## NbWCr$_2$ (Fm$\bar{3}$m, #225)
r²SCAN results
remark: metallic, and in good metals electrons carry most of the heat
Pugh's ratio B/G: 2.57
v$_l$: 5.70 km s⁻¹
v$_t$: 2.89 km s⁻¹
average sound velocity: 3.23 km s⁻¹
Θ$_D$: 398 K
minimal lattice thermal conductivity (k$_{min}$): 1.1 W/m-K

## PdAu$_2$Zn (I4/mmm, #139)
r²SCAN results
remark: metallic, and in good metals electrons carry most of the heat
Pugh's ratio B/G: 5.74
v$_l$: 3.53 km s⁻¹
v$_t$: 1.33 km s⁻¹
average sound velocity: 1.51 km s⁻¹
Θ$_D$: 178 K
minimal lattice thermal conductivity (k$_{min}$): 0.54 W/m-K